the reaction Rh(EtCp)(chd)* → Rh(cyclo[C(CHCH3)CHCHCHCH])(chd)* + H* on Rh(211) precovered with 7.9 O per nm² (1.78 nm² cell, chd: 1,3-cyclohexadiene) was studied in harmonic transition-state theory on r2SCAN+rVV10//rev-vdW-DF2 (remark: the same calculation in rev-vdW-DF2 missed its lab check on clean surfaces' barriers; the layer rearranges into a higher form than its reference, and a lower one may exist; an adsorbate's ring lies on the surface, and has nearly left its metal; the slab's lower magnetic state isn't used; may be too fast, as any rise to the separated fragments isn't counted), where its log10 of the forward rate constant in s⁻¹ (200 °C) equals 5.2, its log10 of the forward rate constant in s⁻¹ (300 °C) equals 6.6 and its log10 of the forward rate constant in s⁻¹ (400 °C) equals 7.5.
Within harmonic transition-state theory on r2SCAN+rVV10//rev-vdW-DF2, the Ta(CH3)3Cl2* + H* → Ta(CH3)2Cl2* + CH4* step on Si-terminated TaSi2(10-12) bearing a H precoverage of 13.8 atoms per nm² (supercell area of 1.53 nm²) (remark: the same calculation in rev-vdW-DF2 missed its lab check on clean surfaces' barriers; the surface itself rearranges; the layer rearranges into a higher form than its reference, and a lower one may exist; may be too fast, as any rise to the separated fragments isn't counted) is found to have a log10 of the forward rate constant in s⁻¹ (200 °C, per site at unit coverages) of -1.2, a log10 of the forward rate constant in s⁻¹ (300 °C, per site at unit coverages) of 1.1 and a log10 of the forward rate constant in s⁻¹ (400 °C, per site at unit coverages) of 2.7.
*HCOOH → *HCOO + *H on CO*-precovered Ir(111), 7.8 CO* nm⁻² (supercell area of 1.03 nm²) was studied in harmonic transition-state theory on optB88-vdW//rev-vdW-DF2 (remark: the same calculation in rev-vdW-DF2 missed its lab check on clean surfaces' barriers; the layer rearranges into a higher form than its reference, and a lower one may exist), where its log10 of the forward rate constant in s⁻¹ (200 °C) equals 9.5, its log10 of the forward rate constant in s⁻¹ (300 °C) equals 10.1, its log10 of the forward rate constant in s⁻¹ (400 °C) equals 10.5 and its log10 of the backward rate constant in s⁻¹ (300 °C, per site at unit coverages) equals 5.8.
Within harmonic transition-state theory on RPBE//rev-vdW-DF2, Al(CH3)2Cl* dissociating to Al(CH3)2* + Cl* on Al/Cu-terminated η2-CuAl(001) (b < c < a) is found to have a log10 of the forward rate constant in s⁻¹ (200 °C) of 8.3, a log10 of the forward rate constant in s⁻¹ (300 °C) of 9.2, a log10 of the forward rate constant in s⁻¹ (400 °C) of 9.8, a log10 of the backward rate constant in s⁻¹ (300 °C, per site at unit coverages) of 10.2 and a log10 of the reaction probability per collision from the gas (300 °C) of -2.6.